CuZr4Sc (110) (P4/mmm, tetragonal) (t_film = 6.7 Å) was studied in DFT-PBEsol, where its γ_surf equals 1.65 J m-2. CrB-type vanadium monoboride (100) (Cmcm, orthorhombic) (t_film = 6.0 Å) was studied in PET-OMAD-S (machine-learned potential), where its γ_surf equals 4.33 J m-2.